Calculated properties

When the reaction Ru(tmm)(CO)3 → Ru(tmm)(CO)2* + CO* (Ru(tmm)(CO)3 = tricarbonyl(trimethylenemethane)ruthenium) at a full inhibitor layer of acetic acid (bound by AcOH → C2H3O* + O* + ½ H2; 3.9 per nm²), less one molecule per cell, on pristine Mo(110) (1.54 nm² supercell) is calculated with optB88-vdW//r2SCAN+rVV10 (remark: not checked against measurements; the inhibitors move aside, over an unknown barrier), the reaction energy to the adsorbed products, relative to the separated reactants is -0.90 eV.
When the reaction Ru(CH3C(CH)CHC(CH2)CH3)(dmpd)* → Ru(dmpd)* + CH3C(CH)CHC(CH2)CH3* on Ru(0001) (dmpd: 2,4-dimethylpentadienyl) is calculated with RPBE//rev-vdW-DF2 (remark: this method puts whole depositions too far uphill), the ΔE_rxn (species adsorbed separately) is -0.68 eV.